Calculated properties

We ran ωB97M-V//ωB97X-D3(BJ) on the gas-phase dissociative ionization e⁻ + MeCH=NH → HCNH⁺ + CH3 + 2 e⁻ (parent molecule: ethanimine) and found that its thermodynamic threshold energy at 0 K is 10.88 eV.
When e + AlClBr2 → Br + AlClBr+ + 2e (dissociative ionization, gas phase) is calculated with B2GP-PLYP-D3(BJ)//ωB97X-D3(BJ) (remark: not checked against measurements), the thermodynamic threshold energy at 0 K is 11.83 eV.
We ran PBE0-D3(BJ)//ωB97X-D3(BJ) on the gas-phase dissociative electron attachment e⁻ + SeCl(NEtMe) → SeCl + NEtMe⁻ (remark: not checked against measurements) and found that its thermodynamic threshold energy at 0 K is 1.77 eV.
We ran ωB97M-V//ωB97X-D3(BJ) on the gas-phase dissociative ionization e⁻ + PH(OMe) → PH⁺ + OCH3 + 2 e⁻ (remark: not checked against measurements) and found that its thermodynamic threshold energy at 0 K is 13.33 eV.